First-principles data

| Crystal | Symmetry | Case | Method | Result |
|---|---|---|---|---|
| HgAsP | I2$_{1}$2$_{1}$2$_{1}$ | (112)-oriented surface | r2SCAN | surface energy 0.4 J/m2 |
| Tl$_{2}$MnSiTe$_{4}$ | I$\bar{4}$2m | - | r2SCAN+rVV10 | atomic volume 31 Å³/atom |
| LuNiGa | Pnma | - | r2SCAN | density ρ 10.01 g/cc; energy relative to competing phases -33 meV atom⁻¹; cohesive energy 4.61 eV atom⁻¹; DOS at the Fermi level 0.55 per eV per atom |
| Ge$_{2}$Te$_{3}$ | P$\bar{3}$1m | - | rev-vdW-DF2 | density ρ 5.43 g/cc; energy relative to competing phases 105 meV atom⁻¹; DOS at the Fermi level 0.06 per eV per atom |
| MnAl2Si | P63/mmc | (10-11) surface | r2SCAN | surface energy 1.5 J/m2 |
| MgCdTe$_{2}$ | P$\bar{4}$m2 | - | HSE06 | calculated band gap E$_{g}$ 2.4 eV |
| W3O8 | Cmmm | - | r2SCAN | atomic volume 11 Å³/atom |
| vacancy-ordered double perovskite cesium hexachlorotellurate | - | - | r2SCAN+rVV10 | incompressibility 16 GPa |